First-principles data

[r2SCAN+rVV10] a-SiC:H with 42 at.% H (modeled as Si₄₀C₄₄H₆₀), one CO2 molecule, at one cell's bottleneck, centred 1.55 Å from the nearest atom of the undisturbed glass, closest contact O to H 1.92 Å, at the transition state (remark: the glass is a bond-switching model; for the intact gas, which may also react with the glass): highest harmonic frequency of the guest (host atoms fixed) = 2410 cm-1, 2nd highest guest harmonic frequency in the frozen-host approximation = 1350 cm-1, 3rd highest harmonic frequency of the guest (host atoms fixed) = 590 cm-1, guest harm. vib. freq. (4th highest, glass fixed) = 550 cm-1, guest harm. vib. freq. (5th highest, glass fixed) = 400 cm-1, guest harm. vib. freq. (6th highest, glass fixed) = 250 cm-1